Calculated properties

According to r2SCAN+D3(BJ), LaIn2BiTe6 [Cm] has a conduction-band effective mass of 0.31 m₀.
At the DFT-PBEsol level, Ga2AlK3Sb3H3 [Cm] shows a conduction-band effective mass of 0.10 m₀.
At the r2SCAN+D3(BJ) level, GaInTe3 [Cmc2_1] shows a calculated band gap of 0.82 eV.
At the WC level, YLiSSe [R3m] shows a formation enthalpy of -1.84 eV atom⁻¹.